Simulation summary

TaSi2 [P3_212], tantalum-site iridium, 1 in 9 | DFT (PBEsol) | average DOS within approximately ±0.4 eV of the Fermi level: 0.279 states/eV per atom
RhV3Hf2 [R-3m] | optB88-vdW (remark: doubtful: the average over energy may be far from the value at the Fermi level itself, and can even change the other way) | average DOS within approximately ±0.4 eV of the Fermi level: 0.934 states/eV per atom